Calculations on Bi2Sb4SeTe8 (P3m1) (+6.75% shear strain between [1-100] and [11-20]) with rev-vdW-DF2 yield a strain-induced change in total energy of 12.28 meV per atom and a σ_shear of 1.776 GPa. Calculations on LaAu2SbAs (#129) with HSE12s yield an electronic DOS in a window of about ±0.2 eV centered on the Fermi energy of 0.203 states/eV per atom. Calculations on ZrCrGaC (#156) with r2SCAN+rVV10 yield a net magnetization of 0.45 Bohr magnetons per atom. With r²SCAN, we obtain for TaNb6Co6 (R-3m) (-0.75% biaxial strain in the (10-10) plane) a V/N of 14.0 Å3/atom. With GGA-PBEsol, we obtain for Ta2Co5NiAl4 (#139) a calculated electronic band gap of 0.00 eV. Calculations on GaAl2P3 (#156) (+0.8% uniaxial deformation along [0001]) with r²SCAN yield a wavenumber of the lowest-lying optical phonon at the Brillouin zone centre (negative if imaginary) of 88.63 cm-1. With r²SCAN, we obtain for Pd2Pt2Al (#139) an electronic DOS in a window of about ±0.2 eV centered on the Fermi energy of 0.904 states/eV per atom. With r²SCAN, we obtain for σ-nickel pyrophosphate (remark: not the ground state) a hole effective mass m_h* harmonically averaged over directions of 1.615 m_e and a largest single-site spin moment (m_max) of 1.729 Bohr magnetons. Calculations on SrSn2Se3 (#71) (+2.4% uniaxial deformation along [010]) with GGA-PBEsol yield a strain-induced change in total energy of 5.602 meV per atom and a uniaxial stress σ (positive in tension) of 2.696 GPa. With HSE, we obtain for In3Al3P4As2 (#156) (+2% biaxial strain parallel to (0001)) a V/N of 24.5 Å3/atom. With HSEsol, we obtain for β-SnS (Cmcm) (+1.6% uniaxial strain along [010]) a calculated electronic band gap of 0.48 eV. Measurements on unstrained SnS (phase not stated) find a band gap of 1.11 eV (77 K, optical absorption). Calculations on chalcopyrite copper aluminum ditelluride with GGA-PBEsol yield an electron effective mass of 0.10 m_e.